DFT results

At the CCSD(T)//PBE0-D3(BJ) level, the gas-phase reaction Pb(NMe2) → Pb + NMe2 (remark: not checked against measurements; spin-orbit coupling is treated only roughly) shows an enthalpy of bond dissociation at 298 K of 146.2 kJ/mol.
At the ωB97M(2)//PBE0-D3(BJ) level, the gas-phase reaction ZrCl4(py) → ZrCl4 + pyridine (py: pyridine) (remark: not checked against measurements) shows an enthalpy of bond dissociation at 298 K of 97.7 kJ/mol.
According to ωB97M(2)//PBE0-D3(BJ), the gas-phase reaction CuCl(N2) → CuCl + N2 (remark: this method missed its lab check) has an enthalpy of bond dissociation at 298 K of 124.7 kJ/mol.
According to ωB97M-V//PBE0-D3(BJ), the gas-phase reaction Ti(NMe2)3(OtBu) → Ti(NMe2)2(OtBu) + NMe2 (remark: not checked against measurements; unsure, as CCSD(T) disagrees) has an enthalpy of bond dissociation at 298 K of 308.3 kJ/mol, a Gibbs free energy of reaction at 298 K and 1 bar of 249 kJ/mol, a Gibbs free energy of reaction at 500 K and 1 bar of 208 kJ/mol and a Gibbs free energy of reaction at 700 K and 1 bar of 167 kJ/mol.